Simulation summary

At the r²SCAN+SOC level, a (0001) surface slab of Mo1 V4 (roughly 9 Å in thickness, a {111} face of the cubic parent, outermost vanadium substituted with titanium) shows a magnetic moment of 0.4 Bohr magnetons per atom.

At the r²SCAN level, Hf1 Mo2 Si2 Zr1 in Pmn2_1 shows a formation energy per atom of -0.8 eV per atom.

According to LDA, the (001) surface plane of Ir1 Zr1 in Cmcm (film thickness 6.5 Å) (remark: doubtful: it includes the strain energy of another functional's geometry) has a γ_surf of 2.6 J/m^2.

At the r²SCAN level, Bi substituting for S in a sheet of GdSI (1 in 12) shows a theoretical largest energy gap near the Fermi level of 1.085 eV and a theoretical energy of the lowest unoccupied state relative to the highest occupied state of 0.611 eV.

At the PBEsol+D3(BJ) level, Sn3Si3N8 in Pm (remark: doubtful) shows a mh* (harmonic average over directions) of 2.192 m_e.

At the r²SCAN level, a Pt_Mg center (6-fold site) in dimagnesium titanate in P4_122 (1/8 substitution) shows a ΔE_sub of 7.1 eV.

According to PBEsol, Al1 Ga1 Rh1 Ru1 Ta2 in Amm2 (remark: doubtful: it relaxed to a cell whose proportions differ from the given one's by over 8%) has a V/N of 15 A^3/atom.

At the r²SCAN level, Zr substituting for Hf (site 5 of 5) in Hf5Ti2C3N4 in R3m (6.67% Zr) shows a lattice parameter a of 3.188 Å, a c-axis lattice parameter of 54.40 Å, an average distance from the dopant site to its 6 nearest neighbors of 2.309 Å and an atomic volume change ΔΩ/Ω0 of 0.204 %.